compound & system & method & ballistic-limit conductance per cross-sectional area, current crossing the (111) plane [×10¹⁵ S/m²] \\
\hline
β-Ta2H & structure optimized with r2SCAN, axes chosen so that c > b > a & r2SCAN & 0.840 \\